r²SCAN run on tetragonal Ru5TiZr2B2 (P4/mbm) finished: interband ε_2 averaged over 800–2500 nm = 24